First-principles data

| Formula | Space group | Case | Method | Remark | Result |
|---|---|---|---|---|---|
| Si2GeSn | P3m1 | (11-20) surface, film thickness: 8.2 Å, termination: H | HSEsol | - | calculated band gap 2.01 eV |
| intermetallic TaNbRu6 | C2/m | neutral tantalum monovacancy (V_{Ta}), relative to the pure elements, supercell of 32 atoms | r2SCAN+SOC | doubtful: it includes the strain energy of another functional's geometry | energy of formation 3.89 eV |
| Zn2SSe | R3m | (11-20) surface, 7.8 Å film | RPBE | - | IP 5.76 eV |
| TiPdGe (titanium palladium germanide) | P-62m | (10-10) surface, 15.4-Å-thick slab | GGA-PBE | - | nearest-neighbor distance averaged over all atoms 2.572 Å; extent of the slab's atomic coordinates along the surface normal 14.08 Å; min. internuclear distance 2.450 Å |